Calculated properties

formula & case & theory & remark & initial mean ICOHP of intact Pt–Pt backbonds, surface Pt later bonded to 1 added Cl [eV] & average back-bond ICOHP to Pt after surface modification (unbroken bonds, surface Pt with 1 added Cl) [eV] \\
\hline
initially bare Pt(110), after adsorbing 18.4 Cl per nm² & 0.87 nm² cell & r2SCAN+rVV10 & a rebuilt layer, which a real surface needn't reach; from a provisional projection; its electronic state is in doubt; r2SCAN+rVV10's magnetism here may be an artefact & -1.02 & -1.18 \\